Crystal, Case, Method, Remark, Isotropic ¹H HFCC [MHz], ¹H hyperfine interaction along the principal axis of weakest coupling [MHz], Middle eigenvalue of the ¹H hyperfine matrix (ordered by magnitude) [MHz], Principal ¹H hyperfine coupling constant of greatest magnitude [MHz]
amorphous InGaZnO4, "H atom (neighbours Zn at 1.73 Å (which has 4 O); nearest O at 2.42 and 2.46 Å) with the most spin in its sphere at interstitial H (charge 0; as H on metal; nearest metals Zn at 1.7 Å, Zn at 2.7 Å, Zn at 2.8 Å, Ga at 2.9 Å and Zn at 3.0 Å)", r²SCAN, a learned potential made the glass; this form is never the stable one in HSE06, 1036, 1035, 1036, 1039